Computed values

dinickel silicide [No. 62], Ni self-interstitial (Niᵢ) / r2SCAN + transition-state theory with r2SCAN vibrations (remark: this method missed its lab check on diffusion in compounds; the path runs obliquely to this direction) / base-10 logarithm of the a-axis defect diffusivity in cm²/s at 300 °C -4.8
empty Mo site on the Si-terminated C11b MoSi₂(112) surface, as-cleaved surface cell kept, top atoms shifted to the lowest minimum found / PBEsol + transition-state theory with r2SCAN vibrations (remark: the same calculation in r2SCAN missed its lab check on pure metals' adatoms; its lowest form is Si vacancy plus Mo vacancy plus Si adatom; a lower path may exist; a lower form of the defect may exist; may depend on the cell's size; may not be converged with the cell's size; this form of the face wouldn't be stable in equilibrium; an unusually large prefactor, for which the harmonic approximation is untested) / base-10 logarithm of the defect diffusion coefficient (cm²/s) parallel to [111̄] at 300 °C -38.4 / log10 [δ_sD_s (cm³/s)] along [111̄], 100 °C, stoichiometric compound -86.7 / log10 [δ_sD_s (cm³/s)] along [111̄], 300 °C, stoichiometric compound -58.5 / log10 [δ_sD_s (cm³/s)] along [111̄], 400 °C, stoichiometric compound -50.7